Crystal  Space group  System  Method  Remark  Result
tetragonal Ag4CuRh  I422, #97  -  DFT-PBEsol  -  ΔEf 0.28 eV per atom
CsCl-type MnRh  -  on the lattice of RhGa  DFT-PBEsol  without LO-TO splitting  highest Γ-point phonon frequency 228 cm^-1